compound; case; functional; remark; Gibbs free energy barrier at 80 °C (largest rise from the reactants or any preceding minimum) [kJ mol⁻¹]; log10 of the pseudo-first-order Eyring rate constant per bond in s⁻¹ at 80 °C and 1 mol/L etchant
wet-etch step in which aqueous OH⁻ breaks the Zr-O bond of the ZrO2 cluster model Zr(OH)3-OZr(OH)3; 1 further explicit water, etchant at 1 mol/L, hydrolysis; ωB97M-V/SMD//B3LYP-D4; "this method missed its lab check; the change with temperature is unreliable; the metal has fewer neighbors than in many solids, so may react far more easily than its film; the metal may hold too few waters; with so few waters the barrier may be far off; ωB97M-V's barriers on metals are below measured ones; forms with a further bridge, which can be much lower, were left out"; 58.4; 4.2
[BF3-OSiH3]⁻ + OH⁻ reaction (B–O bond cleavage, aqueous, cluster model of borosilicate glass); 3 further explicit waters, etchant at 1 mol/L, direct path with no adduct; ωB97M-V/SMD//B3LYP-D4; "this method missed its lab check; the change with temperature is unreliable; continuum solvation is poor at so high a charge"; 200.0; -16.7